Compound; Space group; System; observed; Theory; Remark; Magnetization M [μ_B/atom]
hcp nickel; -; +4.5% [1-100]/[11-20] shear strain; unstrained Ni (Fm-3m): saturation moment per atom = 0.606 μB (extrapolated to 0 K); r2SCAN meta-GGA; -; 0.69
SrMnRhAs2; No. 22; -; -; HSE06 hybrid DFT; doubtful: it relaxed to a cell whose proportions differ from the given one's by over 8%; 0.00
CuNiO2; No. 12; (001)-plane biaxial strain: +1%; -; DFT-LDA; -; 0.24
CdMoF6; No. 148; -; -; r2SCAN meta-GGA; -; 0.25
rhombohedral lanthanum ferrite; -; 2.5 GPa; LaFeO3 (orthorhombic perovskite, Pnma) at ambient pressure: saturation moment per atom = 0.0088 μB (single crystal, in a saturating field, weak ferromagnetic moment of canted antiferromagnet, bulk); DFT (PBEsol); -; 0.56
Mg3Mn3Se4Te2; No. 156; (0001)-plane biaxial strain: +2%; -; HSE06 hybrid DFT; not the ground state; 1.25
CoRh2Pt; No. 119; -; -; PBEsol+SOC; -; 0.59
Sr2MnO2Cl2; No. 139; +1.6% [001] uniaxial strain, lateral dimensions fixed; -; DFT-LDA; -; 0.62